Calculated properties

r2SCAN run on HfN (Fm-3m), in shear on (111) along [11-2], other stresses relaxed (remark: past the first instability in r2SCAN) finished: d_min(Hf–N) at peak stress (neighbor pairs of the unstrained lattice) = 2.04 Å, largest separation of initially neighbouring hafnium and nitrogen atoms at the highest stress reached = 2.66 Å